With harmonic transition-state theory on rev-vdW-DF2, we obtain for CH₂C(CH)CH₂* dissociation to CH₂C(C)CH₂* + H* at the (101̄1) surface of ruthenium (remark: this method missed its lab check on barriers) a log10 of the forward rate constant in s⁻¹ (200 °C) of 11.3, a log10 of the forward rate constant in s⁻¹ (300 °C) of 11.6, a log10 of the forward rate constant in s⁻¹ (400 °C) of 11.8 and a log10 of the backward rate constant in s⁻¹ (300 °C, per site at unit coverages) of 5.9.
Calculations on the reaction Mo(EtCp)* + H* → Mo* + EtCpH* on Mo(110) (EtCpH: 1-ethylcyclopentadiene) with harmonic transition-state theory on rev-vdW-DF2 (remark: this method missed its lab check on barriers; the saddle is only one stage's, and another may be higher; DFT didn't follow the whole path) yield a log10 of the forward rate constant in s⁻¹ (200 °C, per site at unit coverages) of -8.2, a log10 of the forward rate constant in s⁻¹ (300 °C, per site at unit coverages) of -4.5, a log10 of the forward rate constant in s⁻¹ (400 °C, per site at unit coverages) of -1.9 and a log10 of the backward rate constant in s⁻¹ (300 °C, per site at unit coverages) of 2.9.
Calculations on CH₃OH* → CH₃* + OH* on Rh(211) with harmonic transition-state theory on rev-vdW-DF2 (remark: this method missed its lab check on barriers; a lower path, on which other bonds change too, may exist) yield a log10 of the forward rate constant in s⁻¹ (200 °C) of -0.8, a log10 of the forward rate constant in s⁻¹ (300 °C) of 1.6, a log10 of the forward rate constant in s⁻¹ (400 °C) of 3.3, a log10 of the backward rate constant in s⁻¹ (300 °C, per site at unit coverages) of -6.8 and a log10 of the reaction probability per collision from the gas (300 °C) of -7.5.
Calculations on the reaction Ir(EtCp)(chd)* + O* → Ir(cyclo[CH2CHCHCHCHCH])(EtCp)* + OH* on Ir(211) (chd: 1,3-cyclohexadiene) with harmonic transition-state theory on optB88-vdW//rev-vdW-DF2 (remark: the same calculation in rev-vdW-DF2 missed its lab check on barriers; a much lower path may exist) yield a log10 of the forward rate constant in s⁻¹ (200 °C, per site at unit coverages) of -7.3, a log10 of the forward rate constant in s⁻¹ (300 °C, per site at unit coverages) of -3.9, a log10 of the forward rate constant in s⁻¹ (400 °C, per site at unit coverages) of -1.4 and a log10 of the backward rate constant in s⁻¹ (300 °C, per site at unit coverages) of -12.0.
Calculations on the elementary step CCHC* + * → CCC* + H* on Al₃Ti(110) with Al termination with harmonic transition-state theory on RPBE//rev-vdW-DF2 yield a log10 of the forward rate constant in s⁻¹ (200 °C) of -1.4, a log10 of the forward rate constant in s⁻¹ (300 °C) of 1.2, a log10 of the forward rate constant in s⁻¹ (400 °C) of 3.0 and a log10 of the backward rate constant in s⁻¹ (300 °C, per site at unit coverages) of 0.0.